Calculated properties

crystal	case	method	remark	reaction energy without zero-point or thermal corrections [eV]	reaction Gibbs energy at 200 °C with all gaseous species at partial pressures of 1 bar [eV]	reaction Gibbs energy at 300 °C with all gaseous species at partial pressures of 1 bar [eV]	reaction Gibbs energy at 400 °C with all gaseous species at partial pressures of 1 bar [eV]
the reaction Ru(PhEt)(chd)(g) + 10 H2(g) → Ru(s) + C6H6(g) + 8 CH4(g)	PhEt: ethylbenzene, chd: 1,3-cyclohexadiene	r2SCAN+rVV10//rev-vdW-DF2	this method missed its lab check, putting depositions too far uphill	-9.40	-7.54	-7.43	-7.29
reaction Rh(CH2CHCH2)(CO)2(g) → Rh(s) + 1/2 CH3CHCH2(g) + 1/2 CH2CCH2(g) + 2 CO(g)	-	RPBE//rev-vdW-DF2	this method missed its lab check, putting depositions too far uphill	1.66	0.17	-0.11	-0.39